Calculated properties

compound, space group, theory, 450 nm reflectance [%], 550 nm reflectance [%], 633 nm reflectance [%], 650 nm reflectance [%]
Ca3Ru, "Pnma, No. 62", r2SCAN, 57, 56, 55, 55
Zr5TaRu4, "P4/mmm, No. 123", r2SCAN, 49, 52, 55, 56